Calculated properties

CsRbHCl [R3m], +0.8% biaxial strain in the (0001) plane by WC => elastic strain energy 0.096 meV per atom, mean in-plane stress (negative in compression) 0.150 GPa